First-principles data

Task: estimate the MACE-MPA-0 (machine-learned potential) result for Ni5Fe4 (I4/mmm, no. 139).
Answer: formation enthalpy -0.04 eV/atom

Q: What does MACE-MPA-0 (machine-learned potential) give for ZnLaPO (P4/nmm, no. 129)?
A: The formation enthalpy is -1.97 eV/atom.

Q: What does MACE-MPA-0 (machine-learned potential) give for Zn4Ga6Al5In (C2/m)?
A: The formation enthalpy is 0.05 eV/atom.

Q: What does DFT (r2SCAN) give for CrIn2S4 (Imma)?
A: The formation enthalpy is -0.82 eV/atom.

Q: What does DFT (PBEsol) give for HfCdO3 (R-3, no. 148)?
A: The formation enthalpy is -2.61 eV/atom.

Task: estimate the DFT (r2SCAN) result for SnSrTeO6 (P312, no. 149).
Answer: formation enthalpy -1.96 eV/atom

Task: estimate the DFT (r2SCAN) result for B4NP2As (Cm).
Answer: formation enthalpy -0.21 eV/atom

Task: estimate the hybrid DFT (HSE06) result for SnAgFrCl4F2 (C2, no. 5).
Answer: formation enthalpy -1.63 eV/atom